First-principles data

Compound & System & Theory & Remark & Bulk modulus (Voigt–Reuss–Hill average) [GPa] & Polycrystalline shear modulus in the Hill approximation [GPa] \\
\hline
monoclinic (P21/c) HfO2 with Sr on 6.25% of the cation sites and W on 6.25% of the cation sites & stress-free, one quasi-random Hf28Sr2W2O64 cell & r2SCAN+rVV10 & not checked against measurements & 160 & 91 \\